## CaF₂(111) facet, reaction Ca* + 2 F* + 2 Si(CH3)3(OCH3)(g) → Ca vacancy + Ca(OCH3)2(g) + 2 SiF(CH3)3(g) at a top Ca atom (originally bonded to 7 F), surface area of 1.52 nm² per cell
rev-vdW-DF2//r2SCAN+rVV10 results
remark: r2SCAN+rVV10 missed its lab check on which materials etch
overall reaction energy per removed atom: 6.21 eV

## SiO₂ on the {0001} faces of 4H-SiC, O atom (bonded to 2 Si at 1.61 to 1.63 Å with an angle of 137°; 4.7 Å from the defect's centre; 5.3 Å into the amorphous SiO2 from the interface at the C face (000-1) of 4H-SiC) at an O vacancy (charge 0; 2.5 Å into the amorphous SiO2 from the interface at the C face (000-1) of 4H-SiC) in a stack
r2SCAN ΔSCF on HSE06 geometries results
remark: atoms' shifts narrowly missed their lab check; one small model of the interface
O 1s core-level shift with respect to the mean binding energy in the interior of a-SiO₂ without the defect: -0.09 eV